At the PET-MAD-S 1.6+D3(BJ) (machine-learned potential) level, Cu3AgBr4 in P-43m shows a bulk modulus B of 49 GPa. According to PBEsol+D3(BJ)-ATM, Ru3Rh in Pm-3m, No. 221 has a bulk modulus B of 350 GPa. According to MEAM (force field), MnFe2Co in Cmmm has a bulk modulus B of 178 GPa. According to PBE, AuCuSn2 in P-3m1 has a bulk modulus B of 76 GPa. At the PET-MAD-S 1.6 (machine-learned potential) level, Cd5SSe2Te2 in R3m, No. 160 shows a bulk modulus B of 44 GPa. According to MACE-MPA-0 (machine-learned potential), Ba4Sc2TaNbO12 in I4/mmm, No. 139 has a bulk modulus B of 144 GPa. According to MACE-MPA-0 (machine-learned potential), Bi2Sb2Te5Se in Cm has a bulk modulus B of 20 GPa. According to GFN1-xTB (tight binding), Ga4SnO8 in C2/m, No. 12 has a bulk modulus B of 108 GPa.